DFT results

Compound & Symmetry & Method & Result \\
\hline
orthorhombic ordered Ga₀.₃₇₅Al₀.₆₂₅ & Cmmm & r²SCAN & states at the Fermi level per eV per atom of its element (Ga 4s) 0.12; states at the Fermi level per eV per atom of its element (Ga 4p) 0.22; states at the Fermi level per eV per atom of its element (Al 3p) 0.22 \\
monoclinic Ag2 S2 Se1 Te1 & Cc & r2SCAN+rVV10 shifted to the HSE06 gap & refractive index at 589 nm (nearly perpendicular to the ab plane) 3.61; refractive index at 589 nm (at 3° from a) 3.99; refractive index at 589 nm (along b) 4.11 \\
monoclinic Cs6 H5 I1 & C2/m & r2SCAN+rVV10 & nearest neighbours (Cs–H) 2.96 Å; nearest neighbours (Cs–I) 3.65 Å \\
monoclinic ordered Bi₂Te₀.₅S₂.₅ & C2/m & r2SCAN+rVV10 & electron density of states mass 0.68 m_e; effective density of conduction states at 300 K 1.4e+19 per cm³; distance to the next conduction band 0.04 eV; hole mass 0.45 m_e; hole density of states mass 1.9 m_e; effective density of valence states at 300 K 6.7e+19 per cm³ \\
tetragonal Cd2 F7 Rb2 Tl1 & I4/mmm & r²SCAN & electron effective mass 0.63 electron masses \\
YInBr4 & C2/m & r2SCAN with spin–orbit coupling & valence spin splitting 0.00 meV; valence spin splitting coefficient α 0.00 eV Å; conduction spin splitting 0.00 meV; conduction spin splitting coefficient α 0.00 eV Å \\
orthorhombic Ba1 Ni1 O5 Tb2 & Immm & r2SCAN+U & electrons per atom (filled shells, Ba 5p) 5.9; band centre from the valence band top (filled shells, Ba 5p) -11.87 eV; electrons per atom (filled shells, Tb 5d) 1.3; band centre from the valence band top (filled shells, Tb 5d) -3.07 eV; electrons per atom (filled shells, Ni 3d) 8.2; band centre from the valence band top (filled shells, Ni 3d) -2.93 eV \\
CuHgNiF6 & P42nm & r2SCAN+U & magnetisation 0.10 T \\
rhombohedral Mg1 Mn1 N2 & R3̄m & r2SCAN shifted to the HSE06 gap & refractive index at 589 nm (across c) 4.15; refractive index at 589 nm (along c) 3.08 \\
monoclinic Eu1 K1 O3 Pd1 & C2/m & r²SCAN & elastic constant (C44) 26.0 GPa; elastic constant (C55) 30.9 GPa; elastic constant (C66) 63.2 GPa; elastic constant (C15) 17.3 GPa; elastic constant (C25) 5.0 GPa; elastic constant (C35) 2.7 GPa \\
orthorhombic Ga3 Ni2 Sr1 & Cmcm & r²SCAN & volume 16.9 Å³ per atom \\
Bi3CmS6 & P21/m & HSE & theoretical least direct gap 1.99 eV \\